Computed values

CeSbO4Cl in C2/m, #12
functional: r2SCAN
energy above the convex hull: 87 meV/atom
atomisation energy per atom: 4.96 eV/atom
D_calc: 4.87 g/cc
formation energy E_f calculated with spin–orbit coupling (SOC): -2.220 eV/atom

CsAg2SbCl6 in R3, #146
functional: r2SCAN+rVV10
energy above the convex hull: 57 meV/atom
atomisation energy per atom: 2.94 eV/atom
D_calc: 4.04 g/cc
formation energy E_f calculated with spin–orbit coupling (SOC): -1.154 eV/atom